Simulation summary

| Compound | Space group | System | experiment | Theory | Remark | Result |
|---|---|---|---|---|---|---|
| TiBaO$_3$ | Amm2 | Ga$_{\mathrm{Ti}}$ defect, 16.7% Ga | - | GGA-PBE | - | length of lattice vector a 3.971 angstrom; cell length b 5.858 angstrom; cell parameter along the c axis 5.859 angstrom; avg. dopant–NN distance (4 neighbors) 1.998 angstrom; lattice volume change on a per-atom basis 0.801 % |
| cubic ZrCs$_2$I$_6$ | - | - | - | HSE06@PBE | - | computed E$_g$^dir 2.919 eV |
| AlTi$_2$C MAX phase | - | - | a = 3.04 Å (Cr2AlC type) | GGA-PBEsol | - | length of lattice vector a 3.038 angstrom; cell parameter along the c axis 13.64 angstrom |
| wurtzite InSb | P6$_3$mc | (11$\bar{2}$0) face, 9.2 Å film | - | GGA-PBEsol | - | average nearest-neighbor distance ⟨d$_{NN}$⟩ 2.803 angstrom; film thickness measured between the outermost atomic centers 7.441 angstrom; shortest interatomic contact 2.789 angstrom |
| In6N5P | Cm | - | - | r2SCAN meta-GGA | - | computed largest gap near E$_F$ 0.226 eV; computed energy gap between occupied and unoccupied states 0.000 eV |
| InGa3P4 | P3m1 | (11-20) surface, 5.9 Å film | - | GGA-PBE | - | ionization energy 5.6 eV |
| MoW$_2$TaN$_4$ | Amm2 | - | - | WC | doubtful: it includes the strain energy of another functional's geometry | ΔH$_f$ -0.6 eV/atom |
| MnBe$_2$ | P6$_3$/mmc | - | - | GGA-PBE | - | density of states N(E) averaged over approximately E$_F$ ± 0.4 eV 0.640 states/eV per atom |
| NbTiSi$_4$ | F222 | neutral V$_{\mathrm{Ti}}$ defect, 36-atom cell, from the pure elements | - | r2SCAN meta-GGA | - | defect formation enthalpy ΔH$_f$ 4.1 eV |
| Si-I | - | (110) face, 9.7 Å film, hydrogen-capped | - | r2SCAN meta-GGA | - | ionization energy 4.9 eV |
| ordered Cd$_{0.5}$Hg$_{0.5}$ZrS$_3$ | R32 | - | - | DFT-LDA | - | hole effective mass m$_h$* harmonically averaged over directions 0.837 mₑ; maximum zone-centre vibrational frequency of the computational cell 402.2 cm^-1 |
| Mo3ReTe8 | Pmm2 | neutral Mo-on-Te antisite (site 4 of 4), 24-atom cell | - | r²SCAN+rVV10 | - | density of states N(E) averaged over approximately E$_F$ ± 0.4 eV 0.415 states/eV per atom |
| ordered PbS$_{0.5}$Se$_{0.25}$Te$_{0.25}$ | R3m | (11$\bar{2}$0) face, 11.0 Å film | - | r2SCAN meta-GGA | - | electron affinity χ 3.8 eV |
| PdPtGeSi | P2$_1$/m | - | - | PET-MAD-S 1.6 (machine-learned potential) | - | atomic volume 16 Å^3/atom |
| ordered Hf$_{0.5}$Zr$_{0.5}$S$_{0.5}$Se$_{1.5}$ | Pm | - | - | SevenNet-l3i5+D3(BJ) (machine-learned potential) | - | atomic volume 24 Å^3/atom |
| NbTa$_2$C$_3$ | P$\bar{3}$m1 | - | - | GGA-PBEsol | - | length of lattice vector a 3.141 angstrom; cell parameter along the c axis 7.700 angstrom; ρ 12.39 g/cm^3; average nearest-neighbor distance ⟨d$_{NN}$⟩ 2.216 angstrom; shortest interatomic contact 2.210 angstrom |